Calculations on aqueous [IrCl6]³⁻ (octahedral, singlet) with B3LYP-D4/C-PCM with no outer waters yield a bond length from Ir to Cl of 2.420 Å.